First-principles data

[PBEsol] vanadium(II) selenide (Cmcm, No. 63): longest V bond length in the first coordination shell = 2.568 Å
[PET-OMat-S+D3(BJ) (machine-learned potential)] PtHfSe₄ (P2/m, No. 10), +2% biaxial strain in the (100) plane: elastic strain energy = 6.084 meV per atom, avg. in-plane stress (+ = tension) = 2.127 GPa
[r2SCAN] Nb₂TaC₃ (Immm, No. 71), -1.5% uniaxial strain along [001]: electronic density of states near the Fermi level (within about 0.2 eV) = 0.321 states/eV per atom, elastic strain energy = 4.074 meV per atom, tension-positive uniaxial stress = -7.896 GPa
[PBEsol] W₃GeSi₅ (Fmm2, No. 42), at 4 GPa (remark: doubtful): electronic density of states near the Fermi level (within about 0.2 eV) = 0.089 states/eV per atom